PBEsol run on FeRbCl₃ (space group P6₃/mmc) finished: net magnetic moment = 0.80 μB per atom